1. InY2Pd3 (P4/mmm): DFT-PBEsol (remark: without LO-TO splitting) highest phonon wavenumber at q = 0 (without LO–TO splitting) 177 cm^-1
2. HfMo8 (I4/mmm): DFT-PBEsol (remark: without LO-TO splitting) highest phonon wavenumber at q = 0 (without LO–TO splitting) 279 cm^-1
3. Y2Ni3TlGe4 (P-4m2): MACE-MPA-0 (machine-learned potential) (remark: without LO-TO splitting) highest phonon wavenumber at q = 0 (without LO–TO splitting) 276 cm^-1
4. La3In3Se2S4 (P1): DFT-PBEsol (remark: without LO-TO splitting) highest phonon wavenumber at q = 0 (without LO–TO splitting) 242 cm^-1
5. Cs2PbF6 (Fm-3m), on the lattice of Cs2SnF6: DFT-PBEsol (remark: without LO-TO splitting) highest phonon wavenumber at q = 0 (without LO–TO splitting) 491 cm^-1
6. Ag2CdZrSSe3 (Amm2): MACE-MPA-0 (machine-learned potential) (remark: without LO-TO splitting) highest phonon wavenumber at q = 0 (without LO–TO splitting) 281 cm^-1
7. V15Ta (Cmmm): PET-OMat-S (machine-learned potential) (remark: without LO-TO splitting) highest phonon wavenumber at q = 0 (without LO–TO splitting) 262 cm^-1
8. CsVCl6 (C2/m): HISS (remark: without LO-TO splitting) highest phonon wavenumber at q = 0 (without LO–TO splitting) 371 cm^-1
9. Pb3Sn2ZnS6 (C2/m): DFT-r2SCAN (remark: without LO-TO splitting) highest phonon wavenumber at q = 0 (without LO–TO splitting) 335 cm^-1
10. Ta6W5Ru (Immm): PET-OMat-S (machine-learned potential) (remark: without LO-TO splitting) highest phonon wavenumber at q = 0 (without LO–TO splitting) 198 cm^-1
11. MnNi5Pd2 (I4/mmm): PET-OMat-S (machine-learned potential) (remark: without LO-TO splitting) highest phonon wavenumber at q = 0 (without LO–TO splitting) 274 cm^-1
12. Rb3Nb2S11 (C2/c), at the lattice parameters of K3Nb2S11: DFT-PBEsol (remark: without LO-TO splitting) highest phonon wavenumber at q = 0 (without LO–TO splitting) 518 cm^-1
13. CaCu2Te2 (P-3m1): DFT-PBEsol (remark: without LO-TO splitting) highest phonon wavenumber at q = 0 (without LO–TO splitting) 193 cm^-1
14. Ge6SSeTe4 (Cm): MACE-MPA-0 (machine-learned potential) (remark: without LO-TO splitting) highest phonon wavenumber at q = 0 (without LO–TO splitting) 266 cm^-1
15. AlGa3S4Cl4 (Cm): rVV10 (remark: without LO-TO splitting) highest phonon wavenumber at q = 0 (without LO–TO splitting) 516 cm^-1
16. AuNCO (Cmcm): DFT (LDA) (remark: without LO-TO splitting) highest phonon wavenumber at q = 0 (without LO–TO splitting) 2174 cm^-1
17. Ti5Co6Cu (Immm): EAM (force field) (remark: doubtful: it relaxed to a cell whose proportions differ from the given one's by over 8%; without LO-TO splitting) highest phonon wavenumber at q = 0 (without LO–TO splitting) 312 cm^-1
18. Ag2IrBr6 (R-3): rVV10 (remark: without LO-TO splitting) highest phonon wavenumber at q = 0 (without LO–TO splitting) 204 cm^-1
19. ScNbO4 (I41/amd): DFT-PBEsol (remark: without LO-TO splitting) highest phonon wavenumber at q = 0 (without LO–TO splitting) 921 cm^-1
20. Y3Ga2PbGe (Cm): DFT-HSE06 (remark: without LO-TO splitting) highest phonon wavenumber at q = 0 (without LO–TO splitting) 255 cm^-1
21. Ga3AlN3P (R3m): SevenNet-l3i5+D3(BJ) (machine-learned potential) (remark: without LO-TO splitting) highest phonon wavenumber at q = 0 (without LO–TO splitting) 572 cm^-1
22. Ni8CuAu3 (P-6m2): EAM (force field) (remark: without LO-TO splitting) highest phonon wavenumber at q = 0 (without LO–TO splitting) 245 cm^-1
23. ordered Cs0.5Rb0.5BaP (P-4m2): DFT-PBEsol (remark: without LO-TO splitting) highest phonon wavenumber at q = 0 (without LO–TO splitting) 206 cm^-1
24. YCuTe2 (C2/m): PET-OMAD-S (machine-learned potential) (remark: without LO-TO splitting) highest phonon wavenumber at q = 0 (without LO–TO splitting) 184 cm^-1